Calculated properties

compound	symmetry	functional	remark	onset of direct absorption at 1 per μm [eV]	calculated onset above band gap [eV]	onset of direct absorption at 10 per μm [eV]	direct absorption at 589 nm [per μm]	efficiency of an ideal solar cell 0.5 μm thick by direct absorption [%]
Dy(IO3)3	P21/c	r²SCAN shifted to the HSE06 gap	4f levels left out	5.11	0.09	5.25	0.00	0.0
Rb2KNiF6	I4/mmm	r²SCAN+U shifted to the HSE06 gap	-	3.11	0.14	4.86	0.00	1.4
KCa2Nb3O10	P21/m	r²SCAN shifted to the HSE06 gap	-	4.23	0.78	5.09	0.00	0.1
ZnAlON	Pca21	r²SCAN shifted to the HSE06 gap	-	3.73	0.06	4.66	0.00	0.5
ordered Rb0.5Li0.5Cl	Cmcm	r²SCAN+rVV10 shifted to the HSE06 gap	-	6.78	0.18	7.79	0.00	0.0
C15H11ClO	P-1	r²SCAN+rVV10 shifted to the HSE06 gap	-	3.16	0.15	3.27	0.00	3.2
LiBa2AlO4	P21/m	r²SCAN shifted to the HSE06 gap	-	5.66	0.46	6.30	0.00	0.0
Pb2MgUO6	P21/c	r²SCAN shifted to the HSE06 gap	-	3.00	0.24	4.24	0.00	4.6
Sc3SBr4Cl3	P3m1	r²SCAN+rVV10 shifted to the HSE06 gap	-	3.87	0.03	4.33	0.00	0.1
C8H18MnN16O6	P-1	r²SCAN+rVV10 shifted to the HSE06 gap	-	3.32	0.08	4.59	0.00	0.9
MgAl2O4	P3m1	r²SCAN shifted to the HSE06 gap	-	6.74	0.25	7.64	0.00	0.0
BaAl4As2O12	I4/m	r²SCAN shifted to the HSE06 gap	-	6.41	0.49	6.87	0.00	0.0
LiBaLaCl6	P-31c	r²SCAN+rVV10 shifted to the HSE06 gap	-	6.65	0.08	6.72	0.00	0.0
Cs3HI2	P-3m1	r²SCAN+rVV10 shifted to the HSE06 gap	-	4.21	0.17	4.62	0.00	0.0
CsMoHP2O9	P21/c	r²SCAN shifted to the HSE06 gap	-	4.89	0.10	5.27	0.00	0.0
Cu2Fe3Nb(PO4)6	P1	r²SCAN+U shifted to the HSE06 gap	-	3.08	0.13	3.86	0.00	3.3